Calculated properties

RPBE gives NiSbS(100) surface (space group P2₁3) (slab: large) a RPBE-calculated adsorption energy E_ads for COOH of 0.16 eV, a RPBE-calculated adsorption energy E_ads for HCOO of -0.32 eV and a ΔE_COOH* − ΔE_HCOO* calculated with RPBE of 0.481 eV. RPBE predicts that Y₃Tl(0001) surface (space group P6₃/mmc) (slab: large) has a RPBE-calculated adsorption energy E_ads for COOH of -2.30 eV, a RPBE-calculated adsorption energy E_ads for HCOO of -3.28 eV and a ΔE_COOH* − ΔE_HCOO* calculated with RPBE of 0.98 eV.